{"compound": "C4H18B10N2", "space_group": "No. 15", "method": "DFT-HSE06", "calculated minimum direct band gap [eV]": 3.93, "calculated Eg (with SOC) [eV]": 3.92}
{"compound": "CsKMo3O10", "space_group": "No. 2", "method": "DFT-r2SCAN", "C11 [GPa]": 64.6, "C12 [GPa]": 22.6, "C13 [GPa]": 15.8, "C22 [GPa]": 41.5, "C23 [GPa]": 15.3, "C33 [GPa]": 24.1}
{"compound": "AgBe4SbO7", "space_group": "No. 186", "method": "r2SCAN shifted to the HSE06 gap", "n(0)": 1.84, "high-frequency dielectric constant": 3.39, "optical constant n at 589 nm": 1.86, "birefringence Δn at long wavelengths": 0.001, "birefringence at 589 nm": 0.001, "Abbe's number": 57}
{"compound": "DyPaS4", "space_group": "No. 10", "method": "r2SCAN+rVV10 shifted to the HSE06 gap", "remark": "4f levels left out", "calculated offset of the absorption onset above the band gap [eV]": 0.33, "threshold energy for direct absorption of 10 per micrometer [eV]": 3.00, "absorption coefficient at 589 nm from direct transitions [per μm]": 0.00, "ideal solar cell efficiency for a 0.5 μm thick absorber with direct absorption only [%]": 7.9}